MnZnSe2 in P3m1 | LDA | magnetic moment 1.25 μB/atom
SrCaNi4As4 in C2/m | PBEsol | cell length a 10.76 Å | unit-cell edge length b 4.085 Å | unit cell dimension c 8.169 Å | ρ 6.622 g/cm3 | ⟨d_NN⟩ 2.499 Å | lattice parameter β (conventional cell) 112.4 deg